Calculated properties

r2SCAN predicts that an AuCO3(111) slab [#63] (remark: perhaps lowered by a distortion) has a surface energy per unit area of 0.16 J/m^2.

r2SCAN gives CaZrSb2 [Fd-3m] a magnetization M of 0.00 μ_B/atom.

HSE06 gives BaCu2Te2 [Pnma] a calculated lowest direct bandgap of 1.28 eV and a calculated band gap including spin-orbit coupling of 1.10 eV.

HSE06 gives ordered Hg0.75Cd0.25Te [#215] a calculated lowest direct bandgap of 0.33 eV and a calculated band gap including spin-orbit coupling of 0.00 eV.

r2SCAN gives CsTi2As2O [Amm2] (remark: the magnetic order is undecided) a magnetization M of 0.09 μ_B/atom.

r2SCAN gives Mn4Fe10Hg3 [#115] a volume per atom of 14.4 Å³ per atom.

r2SCAN predicts that Ru4Ir6Sb11Te9 [#1] has a rigidity modulus of 74 GPa and an elastic modulus of 185 GPa.

HSE06+D3 predicts that LuYTe3 [#160] has a formation enthalpy of -1.54 eV/atom.

HSE06 predicts that ordered In1.5Ga0.5O3 [#206] has a calculated lowest direct bandgap of 2.83 eV and a calculated band gap including spin-orbit coupling of 2.75 eV.

r2SCAN gives K3Ca12Bi4Se3Br9 [#155] a density ρ of 4.01 g/cm^3, a formation energy with respect to competing phases of 91 meV per atom and a cohesion energy of 3.59 eV/atom.

r2SCAN predicts that KZr2O2N [#194] has a magnetization M of 0.00 μ_B/atom.

r2SCAN predicts that MgBeSe2 [Pna21] has a density ρ of 3.71 g/cm^3, a formation energy with respect to competing phases of 39 meV per atom and a cohesion energy of 3.81 eV/atom.

r2SCAN gives the (100) surface of TlMo2O5 [C2/m] a surface energy per unit area of 0.10 J/m^2.

r2SCAN predicts that Sc5HfSe8 [#71] has a magnetization M of 0.00 μ_B/atom.

r2SCAN gives a Nb6O(001) slab [#12] a surface energy per unit area of 2.12 J/m^2.

PBEsol predicts that Hf4Zr5 [#194] has a volume per atom of 22.1 Å³ per atom.